Computed values

Formula & Symmetry & Method & Calculated band gap [eV] \\
\hline
In$_{5}$Ga$_{3}$O$_{12}$ & #1 & HSE06@PBE & 2.57 \\